[CCSD(T)//ωB97X-D3(BJ)] gas-phase dissociative electron attachment e⁻ + PtMe3(NH2) → PtMe3 + NH2⁻ (remark: not checked against measurements): Eth (thermochemical, 0 K) = 1.94 eV
[G0W0@ωB97X-D3(BJ)//ωB97X-D3(BJ)] gaseous HfCl2(OtBu), name: (tert-butoxo)dichlorohafnium (remark: not checked against measurements): ionisation energy of occupied level 13, counted from the highest, degenerate levels grouped = 19.0 eV, ionisation energy of occupied level 14, counted from the highest, degenerate levels grouped = 22.9 eV, ionisation energy of occupied level 15, counted from the highest, degenerate levels grouped = 24.2 eV, ionisation energy of occupied level 16, counted from the highest, degenerate levels grouped = 24.7 eV, ionisation energy of occupied level 17, counted from the highest, degenerate levels grouped = 24.9 eV, ionisation energy of occupied level 18, counted from the highest, degenerate levels grouped = 30.6 eV